Simulation summary

formula; symmetry; method; result
N,N,N′,N′,1,1-hexamethylsilanediamine at 280 °C; -; PySCF (B3LYP, small basis); "energy of reaction on the oxide -0.76 eV; decimal logarithm of the selectivity in favour of oxide 9.25; base-10 logarithm of the coverage fraction on the slower surface -8.77"
4H polytype of SiC containing 10^20.1 Al dopant atoms/cm³ after growth at 2200 °C with anion share 1; -; HSE06 with charged-cell correction; acceptor ionization energy 0.213 eV
PbCu₂SiS₄; P3₁21; r2SCAN+rVV10, averaged at 300 K; direction-averaged hole mass 1.37 m_e
YThV₂Si₂; P4mm; r²SCAN; V/N 19.9 Å³/atom